We ran HSE06 on r2SCAN geometries on an O atom (bonded to 1 In, 1 Ga and 2 Zn at 1.90 to 2.12 Å) in low-density amorphous InGaZnO₄ (5.53 g/cm³) (undefected host, quenched structure no. 7) (remark: such values missed their lab check; a learned potential made the glass) and found that its nuclear quadrupole coupling constant C_Q of ¹⁷O is -1.79 MHz.